Zr₆NiZn₂ [P6̄2m] by r²SCAN -> resistivity–mean free path product along the worst axis 28.2 ×10⁻¹⁶ Ω m², transport spin polarisation 35 %
YSc₅Rh₆ [Cmmm] by r²SCAN -> resistivity–mean free path product along the worst axis 17.9 ×10⁻¹⁶ Ω m²
ScCoAl [Pnma] by r²SCAN -> resistivity–mean free path product along the worst axis 26.7 ×10⁻¹⁶ Ω m²
YIn [Cmcm] by r²SCAN -> resistivity–mean free path product along the worst axis 32.1 ×10⁻¹⁶ Ω m², transport spin polarisation 32 %
Pt₅Cu₆Ag [Cmmm] by r²SCAN -> resistivity–mean free path product along the worst axis 12.0 ×10⁻¹⁶ Ω m²
Ca₂Cu₂Ge [C2/c] by r²SCAN -> resistivity–mean free path product along the worst axis 77.0 ×10⁻¹⁶ Ω m²
TiNb₂Sb [Ama2] by r²SCAN -> resistivity–mean free path product along the worst axis 13.8 ×10⁻¹⁶ Ω m²
CoNi₅Zn₆ [Cmmm] by r²SCAN -> resistivity–mean free path product along the worst axis 22.0 ×10⁻¹⁶ Ω m²
LaNi₉Ge₂ [I4₁/amd] by r²SCAN -> resistivity–mean free path product along the worst axis 27.9 ×10⁻¹⁶ Ω m²
TiTaRh [Cmcm] by r²SCAN -> resistivity–mean free path product along the worst axis 13.7 ×10⁻¹⁶ Ω m²
Sr₂Pd₂Al₃ [C2/m] by r²SCAN -> resistivity–mean free path product along the worst axis 28.5 ×10⁻¹⁶ Ω m²
TiVC2 [R-3m] by r²SCAN -> resistivity–mean free path product along the worst axis 10.8 ×10⁻¹⁶ Ω m²
HfRu₄Al₃ [Pmmm] by r²SCAN -> resistivity–mean free path product along the worst axis 13.8 ×10⁻¹⁶ Ω m²
Y₂Rh₄ZnGe₃ [P4̄m2] by r²SCAN -> resistivity–mean free path product along the worst axis 26.2 ×10⁻¹⁶ Ω m²
Rh₂ZrGa [I4/mmm] by r²SCAN -> resistivity–mean free path product along the worst axis 97.6 ×10⁻¹⁶ Ω m²
La₃N₂S [P3̄m1] by r²SCAN -> resistivity–mean free path product along the worst axis 117 ×10⁻¹⁶ Ω m²
3R-tantalum carbosulfide by r2SCAN+rVV10 -> resistivity–mean free path product along the worst axis 118 ×10⁻¹⁶ Ω m²
Ba2Pd4Ga3Si [P-4m2] by r²SCAN -> resistivity–mean free path product along the worst axis 44.2 ×10⁻¹⁶ Ω m²
BiFeSbO₆ [P312] by r2SCAN+U -> resistivity–mean free path product along the worst axis 58.4 ×10⁻¹⁶ Ω m², transport spin polarisation 26 %
YSc₇ [Immm] by r²SCAN -> resistivity–mean free path product along the worst axis 58.9 ×10⁻¹⁶ Ω m²
BiMgRh₂O₆ [R3] by r²SCAN -> resistivity–mean free path product along the worst axis 45.5 ×10⁻¹⁶ Ω m², transport spin polarisation -12 %
InAl [P21/m] by r²SCAN -> resistivity–mean free path product along the worst axis 7.93 ×10⁻¹⁶ Ω m²
Ta₂NiIr [I4/mmm] by r²SCAN -> resistivity–mean free path product along the worst axis 8.06 ×10⁻¹⁶ Ω m²
Mg₂ZrTa₃N₆ [C2/m] by r²SCAN -> resistivity–mean free path product along the worst axis 28.5 ×10⁻¹⁶ Ω m²
Ag₄SF₄ [C2/m] by r²SCAN -> resistivity–mean free path product along the worst axis 84.4 ×10⁻¹⁶ Ω m²
Sc₂PtAu₆ [C2/m] by r²SCAN -> resistivity–mean free path product along the worst axis 19.2 ×10⁻¹⁶ Ω m²
TaRuAs [P6̄m2] by r²SCAN -> resistivity–mean free path product along the worst axis 25.9 ×10⁻¹⁶ Ω m²
La₇RuPt₄ [Cm] by r²SCAN -> resistivity–mean free path product along the worst axis 31.7 ×10⁻¹⁶ Ω m²
Sc6Ru5 [Immm] by r²SCAN -> resistivity–mean free path product along the worst axis 16.6 ×10⁻¹⁶ Ω m²
BaSrMg2 [Cm] by r²SCAN -> resistivity–mean free path product along the worst axis 27.6 ×10⁻¹⁶ Ω m²
ScZrAl₂ [P4/mmm] by r²SCAN -> resistivity–mean free path product along the worst axis 17.0 ×10⁻¹⁶ Ω m²
La₆Zn₅Al [Cmmm] by r²SCAN -> resistivity–mean free path product along the worst axis 17.3 ×10⁻¹⁶ Ω m²